Calculated properties

DFT (r2SCAN) run on amorphous indium gallium zinc oxide with an atomic ratio of In:Ga:Zn = 4:1:1, O atom (bonded to 4 In at 2.08 to 2.32 Å), quenched structure 6, no defects (remark: such values missed their lab check; a learned potential made the glass) finished: quadrupole coupling C_Q of ¹⁷O = 2.25 MHz, field-gradient asymmetry η = 0.62
rev-vdW-DF2 on r²SCAN+rVV10 geometries run on Si44O66 model of amorphous SiOₓ with x = 1.5, reaction Si-O + H2 → Si-H + H-O of one molecule with one Si-O bond, at one 1.65 Å bond picked for a low product, with the attacked Si bonded to 2 O and 2 Si, and the leaving O to 2 Si at an angle of 153° to the bond (remark: barely checked against measurements; the glass is a bond-switching model; probably about 0.2 eV too low, to judge by coupled cluster on molecules) finished: transition-state energy (relative to the free gas and the empty glass) = 1.99 eV, activation barrier (from the molecule's lowest state beside the bond) = 1.90 eV
ωB97M-V//ωB97X-D3(BJ) run on gaseous Zr(OMe)4(NHMe2), name: (dimethylamine)tetramethoxozirconium (remark: DFT may falsely share the charge between the ion's pieces) finished: change in the cation's energy on relaxing from the neutral's geometry (the cation is in loosely held pieces) = -1.38 eV
HISS run on N dangling bond (backed by two Si) with Se in place of the N near the interface of SiO2 on Si3N4, distance from interface 1 into the amorphous Si3N4: 4.4 Å (remark: one site in one model; the glass itself may hold the carrier; the same calculation in HSE06 missed its lab check) finished: transition level above valence band of amorphous Si3N4 (+2/+1) = 0.89 eV